DFT results

Formula; Symmetry; Theory; Result
HfPd₇; I4/mmm, #139; r2SCAN; "plasma frequency 4.36 eV; rms Fermi velocity 4.07 ×10⁵ m/s; resistivity times mean free path 12.8 ×10⁻¹⁶ Ω m²; lowest plasma frequency 3.44 eV; highest plasma frequency 4.75 eV; resistivity times mean free path along best axis 11.0 ×10⁻¹⁶ Ω m²"
V₅W₅Cr₂; C2/m, #12; r2SCAN; "plasma frequency 5.36 eV; rms Fermi velocity 5.01 ×10⁵ m/s; resistivity times mean free path 9.27 ×10⁻¹⁶ Ω m²; lowest plasma frequency 4.88 eV; highest plasma frequency 5.83 eV; resistivity times mean free path along best axis 7.87 ×10⁻¹⁶ Ω m²"
Ta₂Ni₂Ru; P4/mbm, #127; r2SCAN; "plasma frequency 3.65 eV; rms Fermi velocity 3.49 ×10⁵ m/s; resistivity times mean free path 14.0 ×10⁻¹⁶ Ω m²; lowest plasma frequency 2.95 eV; highest plasma frequency 4.75 eV; resistivity times mean free path along best axis 9.46 ×10⁻¹⁶ Ω m²"
Tb₂FeSi₂; C2/m, #12; r2SCAN; "plasma frequency 1.18 eV; rms Fermi velocity 1.59 ×10⁵ m/s; resistivity times mean free path 61.3 ×10⁻¹⁶ Ω m²; lowest plasma frequency 1.07 eV; highest plasma frequency 1.32 eV; resistivity times mean free path along best axis 49.0 ×10⁻¹⁶ Ω m²"
Sc₄CCl₆; Pbam, #55; r2SCAN; "plasma frequency 1.89 eV; rms Fermi velocity 3.00 ×10⁵ m/s; resistivity times mean free path 43.4 ×10⁻¹⁶ Ω m²; lowest plasma frequency 0.77 eV; highest plasma frequency 3.09 eV; resistivity times mean free path along best axis 17.2 ×10⁻¹⁶ Ω m²"
RuPd₃As₂; Ibam, #72; r2SCAN; "plasma frequency 2.34 eV; rms Fermi velocity 5.11 ×10⁵ m/s; resistivity times mean free path 47.9 ×10⁻¹⁶ Ω m²; lowest plasma frequency 2.12 eV; highest plasma frequency 2.50 eV; resistivity times mean free path along best axis 43.2 ×10⁻¹⁶ Ω m²"
Mn₄FeNi₁₅; P4/mmm, #123; r2SCAN; "plasma frequency 5.47 eV; rms Fermi velocity 5.48 ×10⁵ m/s; resistivity times mean free path 10.8 ×10⁻¹⁶ Ω m²; lowest plasma frequency 5.38 eV; highest plasma frequency 5.51 eV; resistivity times mean free path along best axis 10.2 ×10⁻¹⁶ Ω m²"
Zr₂CoP; P2₁/m, #11; r2SCAN; "plasma frequency 2.30 eV; rms Fermi velocity 2.25 ×10⁵ m/s; resistivity times mean free path 22.5 ×10⁻¹⁶ Ω m²; lowest plasma frequency 1.98 eV; highest plasma frequency 2.46 eV; resistivity times mean free path along best axis 20.0 ×10⁻¹⁶ Ω m²"
Y7Hf; Fm-3m; r2SCAN; "plasma frequency 1.91 eV; rms Fermi velocity 1.84 ×10⁵ m/s; resistivity times mean free path 27.3 ×10⁻¹⁶ Ω m²"
ZrMnRu₂; P4/mmm, #123; r2SCAN; "plasma frequency 4.92 eV; rms Fermi velocity 5.52 ×10⁵ m/s; resistivity times mean free path 12.6 ×10⁻¹⁶ Ω m²; lowest plasma frequency 4.76 eV; highest plasma frequency 5.23 eV; resistivity times mean free path along best axis 11.4 ×10⁻¹⁶ Ω m²"
Rh₃CuIn₂; P4/mmm, #123; r2SCAN; "plasma frequency 4.57 eV; rms Fermi velocity 5.01 ×10⁵ m/s; resistivity times mean free path 13.0 ×10⁻¹⁶ Ω m²; lowest plasma frequency 3.87 eV; highest plasma frequency 4.88 eV; resistivity times mean free path along best axis 11.3 ×10⁻¹⁶ Ω m²"
La₂NiIr₃Sb₄; P4̄m2, #115; r2SCAN; "plasma frequency 3.57 eV; rms Fermi velocity 4.05 ×10⁵ m/s; resistivity times mean free path 16.7 ×10⁻¹⁶ Ω m²; lowest plasma frequency 2.37 eV; highest plasma frequency 4.03 eV; resistivity times mean free path along best axis 13.4 ×10⁻¹⁶ Ω m²"